We ran HSE06+BSE on Bi1 Cl6 Mg1 Rb1 (P312, No. 149) and found that its ground-state direct-exciton binding energy is 1.315 eV, its lowest bright exciton energy is 3.783 eV and its 589 nm refractive index with excitonic contributions included is 1.956.
When Co2 Lu1 Y1 (Pm, No. 6) is calculated with PBEsol, the cell volume per atom is 18.5 Å³/atom.
When Al4 As1 Bi2 Sb1 (I-4, No. 82) (on the lattice of Ga4SbAsBi2) is calculated with PBEsol, the wavenumber of the lowest-lying optical phonon at the Brillouin zone centre (negative if imaginary) is 47.75 cm⁻¹.
We ran rVV10 on Bi4Sb2Se3 (P-3m1) and found that its cell volume per atom is 31.5 Å³/atom.
When Al2 In1 N4 Sc1 (P2/m, No. 10) (+2% biaxial strain in the (001) plane) is calculated with r2SCAN, the energy difference ΔE with respect to the unstrained lattice is 13.10 meV atom⁻¹ and the average of the two in-plane principal stresses (tension taken as positive) is 10.29 GPa.
When Mo1 S5 Se3 W3 (P3m1, No. 156) (+1.6% uniaxial strain along [11-20]) is calculated with GFN1-xTB (tight binding) (remark: doubtful: it relaxed to a cell whose proportions differ from the given one's by over 8%), the wavenumber of the lowest-lying optical phonon at the Brillouin zone centre (negative if imaginary) is 14.37 cm⁻¹.
When Ga2 Y1 (Cmcm, No. 63) (on the lattice of ScGa2) is calculated with r2SCAN (remark: without LO-TO splitting), the highest Γ-point phonon frequency is 274 cm⁻¹.
We ran WC on NaInCl4 (I-4) and found that its electron effective mass m* is 0.99 m_e.